According to HSE06, the Ni_Al defect in AlN (charge 0, spin 3/2, about C3v symmetry, nucleus: N with 3 Al at 1.88 Å and 1 Ni at 1.95 Å, 1.95 Å from the atom with the most spin, mean of 4 alike) has a ¹⁴N HFC principal value A_ii (lowest in magnitude) of 5.49 MHz, an intermediate-magnitude principal value of the ¹⁴N hyperfine tensor of 5.85 MHz, an A(¹⁴N) principal value (largest in magnitude) of 13.4 MHz and a part of the ¹⁴N hyperfine constant a_iso due to core-electron spin polarization of -3.43 MHz.